Simulation summary

According to DFT-PBE, Pd$_{4}$Mn [No. 139] has a density of electronic states g(E) within roughly 0.2 eV on either side of the Fermi level of 1.156 states/eV per atom, a DOS spin polarization near E$_{F}$ of 19.43 % and a highest spin moment of any atom of 3.826 μB. According to PBEsol+SOC, NbWS4 [Cm] has a density of electronic states g(E) within roughly 0.2 eV on either side of the Fermi level of 0.455 states/eV per atom. At the DFT (r2SCAN) level, Ni$_{4}$CuY [No. 65] shows a density of electronic states g(E) within roughly 0.2 eV on either side of the Fermi level of 0.843 states/eV per atom. At the rSCAN level, ZnHgSb [No. 129] (remark: doubtful) shows a density of electronic states g(E) within roughly 0.2 eV on either side of the Fermi level of 0.268 states/eV per atom. At the DFT-PBE level, SbTe$_{4}$ [No. 124] (remark: doubtful) shows a density of electronic states g(E) within roughly 0.2 eV on either side of the Fermi level of 0.358 states/eV per atom. According to rSCAN, a nanosheet of ZrTe$_{2}$ (-1.5% in-plane biaxial strain) has a density of electronic states g(E) within roughly 0.2 eV on either side of the Fermi level of 0.317 states/eV per atom. At the DFT-PBEsol level, ordered W$_{0.4}$Mo$_{0.6}$ [No. 12] (uniaxial [100] strain of +0.75%) shows a density of electronic states g(E) within roughly 0.2 eV on either side of the Fermi level of 0.546 states/eV per atom, an E$_{strain}$ of 1.044 meV/atom and a uniaxial tensile stress (negative in compression) of 2.962 GPa. At the DFT (LDA) level, ordered Hf$_{0.5}$Zr$_{0.5}$N [No. 129] (+3.6% shear, axes [100] and [001]) shows a density of electronic states g(E) within roughly 0.2 eV on either side of the Fermi level of 0.299 states/eV per atom. At the rSCAN level, AgMo [No. 65] (uniaxial [001] strain of -2%) shows a density of electronic states g(E) within roughly 0.2 eV on either side of the Fermi level of 0.721 states/eV per atom and an average Fermi velocity of 5.767 10⁵ m/s. At the DFT-PBEsol level, HgScPd$_{2}$ [No. 225] shows a density of electronic states g(E) within roughly 0.2 eV on either side of the Fermi level of 0.594 states/eV per atom. According to DFT-PBEsol, MoW$_{2}$Zr [No. 10] (at 10 GPa) has a density of electronic states g(E) within roughly 0.2 eV on either side of the Fermi level of 0.720 states/eV per atom and an average Fermi velocity of 5.331 10⁵ m/s. At the optB88-vdW level, NbSSe [No. 164] shows a density of electronic states g(E) within roughly 0.2 eV on either side of the Fermi level of 0.944 states/eV per atom.